Simulation summary

- Ca1 O6 Pb2 W1 [No. 12]: DFT-HSE06 mean distance from Ca to its 5 nearest neighbours 2.335 Å, mean distance from Pb to its 5 nearest neighbours 2.558 Å
- Al8 Ca1 Cd1 O14 [No. 5]: DFT-r2SCAN mean distance from Ca to its 5 nearest neighbours 2.324 Å, mean distance from Cd to its 5 nearest neighbours 2.304 Å